{"compound": "otherwise Cl-covered Ge(001)-2×1", "system": "reaction Si2H6(g) → SiH3* + SiH3* (dissociative adsorption) at the two atoms of one dimer (bare Ge and bare Ge), 2.56 nm² cell", "method": "r²SCAN+rVV10", "remark": "not checked against measurements", "reactant adsorption energy (negative if bound) [eV]": -0.95, "reaction energy with the separated reactants as the zero of energy, to the product [eV]": -2.23}
{"compound": "otherwise H-covered 4H-SiC(0001) with bilayer steps", "system": "reaction GeH4(g) → GeH3* + H* (dissociative adsorption; GeH3 goes to the C atom and H to the Si atom) at an atom of a step's edge and the lower terrace's nearest (bare C and bare Si), 2.62 nm² cell", "method": "r²SCAN+rVV10", "remark": "not checked against measurements", "reactant adsorption energy (negative if bound) [eV]": -0.22, "reaction energy with the separated reactants as the zero of energy, to the product [eV]": -3.08}
{"compound": "OH-terminated amorphous SiO₂ (4.1 OH nm⁻²)", "system": "etch step (*O)SiCl3 + HF(g) → *OH + SiCl3F(g) (HF breaking the last Si-O back bond; once the site has reacted with 2 HCl), at the Si that starts bonded to O at 1.61, Cl at 2.01, Cl at 2.03 and Cl at 2.04 Å, whose 1.61 Å bond breaks, 1.45 nm² cell", "method": "rev-vdW-DF2//r²SCAN+rVV10", "remark": "not checked against measurements; one patch of a glass that a learned potential made; one site of one small amorphous model; the surface is metastable, as it has a lower form", "E_ads of the reactant (negative if bound) [eV]": -0.59, "net energy change from isolated reactants to isolated products [eV]": -0.08, "ΔE_rxn (separated reactants → separated products, best site found) [eV]": -0.26, "ΔE_rxn from isolated reactants to adsorbed products (before desorption) [eV]": -0.35}
{"compound": "β-Si3N4(0001) with 6.0 NH2 and 6.0 NH per nm²", "system": "reaction N-H* + SiMe3(NMe2) → N-SiMe2(NMe2)* + CH4 (first ligand exchange), 1.50 nm² cell", "method": "ωB97M-V//r²SCAN+rVV10", "remark": "not checked against measurements", "reactant adsorption energy (negative if bound) [eV]": -0.57, "E(separated products) − E(separated reactants) [eV]": -1.13, "reaction energy from separated reactants to separated products, best site found [eV]": -1.23, "energy of reaction from isolated reactants to adsorbed products, before any product desorbs [eV]": -1.18, "energy of desorption of the gaseous product [eV]": 0.05}
{"compound": "otherwise hydrogen-covered silicon (001)-(2×1) surface", "system": "reaction SiHCl3(g) → SiCl3* + H* (dissociative adsorption; SiCl3 goes to the Si atom and H to the Ge atom) at the two atoms of one dimer (bare Si and bare Ge), 2.36 nm² cell", "method": "HSE06-D3(BJ)//r²SCAN+rVV10", "remark": "not checked against measurements", "reactant adsorption energy (negative if bound) [eV]": -0.54, "reaction energy with the separated reactants as the zero of energy, to the product [eV]": -2.39}
{"compound": "hydrogen-passivated Si(100)-2×1 surface with one hydrogen atom on each dimer atom", "system": "etch step (*Si)2(*SiH)SiCl + H2O(g) → (*Si)2SiCl(OH) + *SiH2 (H2O breaking the Si-Si dimer bond), 1.18 nm² cell", "method": "r²SCAN+rVV10", "remark": "not checked against measurements", "E_ads of the reactant (negative if bound) [eV]": -0.26, "product energy minus the sum of the isolated reactant energies [eV]": -0.89}
{"compound": "AlN (0001) face covered with adsorbed hydrogen", "system": "reaction Mg(C5H5)2(g) + H* → MgC5H5* + C5H6(g) (exchange with a surface group; the molecule's C atom bonds to the surface group's H atom, and the rest of the molecule stays on the surface) at a surface Al atom, H on three top atoms in four, 1.00 nm² cell", "method": "HSE06-D3(BJ)//r²SCAN+rVV10", "remark": "not checked against measurements", "reactant adsorption energy (negative if bound) [eV]": -1.96}
{"compound": "hydroxylated α-Al₂O₃(0001) surface (15.3 bridging OH nm⁻²)", "system": "reaction O-H* + AlMe2Cl → O-AlMeCl* + CH4 (first ligand exchange), 1.37 nm² cell", "method": "rev-vdW-DF2//r²SCAN+rVV10", "remark": "not checked against measurements", "reactant adsorption energy (negative if bound) [eV]": -1.79, "E(separated products) − E(separated reactants) [eV]": -2.42, "reaction energy from separated reactants to separated products, best site found [eV]": -2.84, "energy of reaction from isolated reactants to adsorbed products, before any product desorbs [eV]": -2.61, "energy of desorption of the gaseous product [eV]": 0.19}
{"compound": "bare Pd(111) surface", "system": "reaction SiMe3(NMe2) → SiMe3* + NMe2* (dissociative adsorption), 1.05 nm² cell", "method": "rev-vdW-DF2//r²SCAN+rVV10", "remark": "not checked against measurements; its electronic state is in doubt", "reactant adsorption energy (negative if bound) [eV]": -1.17, "reaction energy with the separated reactants as the zero of energy, to the product [eV]": -0.65, "reaction energy relative to the separated reactants, product at the best site found [eV]": -1.19}
{"compound": "MgF₂(110)", "system": "ligand transfer F* + Si(CH3)4 → CH3* + SiF(CH3)3, which hands CH3 to a top Mg atom (originally bonded to 5 F), 1.58 nm² cell", "method": "ωB97M-V//r²SCAN+rVV10", "remark": "not checked against measurements", "reactant adsorption energy before reaction (negative means binding) [eV]": -0.91, "energy of reaction from the isolated reactants to the adsorbed products, without desorption [eV]": 0.89}
{"compound": "hydroxylated m-HfO₂(-111) with 2.3 terminal and 2.3 bridging OH groups per nm²", "system": "reaction O-H* + Si(nPr)(OMe)3 → O-Si(nPr)(OMe)2* + MeOH (first ligand exchange), 1.31 nm² cell", "method": "HSE06-D3(BJ)//r²SCAN+rVV10", "remark": "not checked against measurements", "reactant adsorption energy (negative if bound) [eV]": -2.23, "E(separated products) − E(separated reactants) [eV]": -1.82, "reaction energy from separated reactants to separated products, best site found [eV]": -2.13, "energy of reaction from isolated reactants to adsorbed products, before any product desorbs [eV]": -2.98, "energy of desorption of the gaseous product [eV]": 1.15}
{"compound": "hydroxylated monoclinic ZrO2(-111), with 2.3 terminal OH, 2.3 bridging OH and 2.3 H2O per nm²", "system": "reaction O-H* + HfCl4 → O-HfCl3* + HCl (first ligand exchange), 1.33 nm² cell", "method": "RPBE//r²SCAN+rVV10", "remark": "not checked against measurements; includes a rearrangement of the surface; other bonds change too", "E_ads before reaction (negative = bound) [eV]": -0.51}